HfVS<sub>2</sub>Se<sub>2</sub> [Pm, monoclinic], atomically thin sheet, 1 layer
functional: DFT-r2SCAN
remark: doubtful
work function φ: 5.97 eV